Simulation summary

PBEsol on HSE06 bands + spin-orbit coupling gives AlB₂N₃ (P3m1) (pressurized to 3 GPa) an isotropic average of the electron mobility at room temperature of 361.1 cm² V⁻¹ s⁻¹, a μ_e in the basal plane at room temperature of 304.0 cm² V⁻¹ s⁻¹, a c-axis electron mobility at room temperature of 475.4 cm² V⁻¹ s⁻¹, an isotropically averaged hole mobility (T = 300 K) of 40.30 cm² V⁻¹ s⁻¹, a hole drift mobility μ_p (⊥ c, T = 300 K) of 56.07 cm² V⁻¹ s⁻¹ and a μ_h (∥ c, 300 K) of 8.753 cm² V⁻¹ s⁻¹.

PET-OMat-S (machine-learned potential) predicts that Co₄Ga₃Ge (P4/mmm) ([110] axis strained uniaxially by -0.5%) has a lowest optical phonon frequency at Γ (imaginary shown as negative) of 72.28 cm^-1.

HSE06 hybrid DFT gives Zr₃Sb (Pm3̄m) (cell parameters taken from Ti₃Sb) a N(E) within ~0.2 eV of E_F of 1.152 states/eV per atom and a Fermi-surface average of v_F of 3.612 10⁵ m/s.

MACE-MPA-0 (machine-learned potential) predicts that ZnCu4S4Te (I-4) has a formation enthalpy of -0.27 eV/atom.

DFT-LDA gives In₇As₃Sb₄ (R3m) (remark: doubtful: it includes the strain energy of another functional's geometry) a formation enthalpy of -0.11 eV/atom.

PBEsol+D3(BJ) predicts that Cd₄Pb₂SSe₅ (P3m1) (remark: doubtful: it includes the strain energy of another functional's geometry) has a formation enthalpy of -0.39 eV/atom.

PBEsol+D3(BJ) predicts that KAuS (Cmcm) has a calculated bandgap of 1.86 eV.

HSE06 hybrid DFT gives Mg2ZnS2Te (Cmc21) a formation enthalpy of -1.20 eV/atom.